Ra2TlTaO6 in Fm-3m, (110) surface, 9.0 Å film
functional: PET-MAD-S 1.6 (machine-learned potential)
surface energy σ: 1.09 J m-2

Ta3WMo2 in P4/mmm, (101) surface, 6.1 Å film
functional: PBEsol
surface energy σ: 3.52 J m-2

Ag1 Ba4 Zn1 in P4/mmm, Al incorporated on the Zn sublattice, 1 in 4
functional: HSE06
remark: doubtful: the average over energy may be far from the value at the Fermi level itself, and can even change the other way
electronic density of states near the Fermi level (within about 0.4 eV): 0.900 states/eV per atom

N2 O1 Sn1 Ti4 in P-6m2
functional: HSE06
remark: doubtful: it includes the strain energy of another functional's geometry
E_form: -1.63 eV atom⁻¹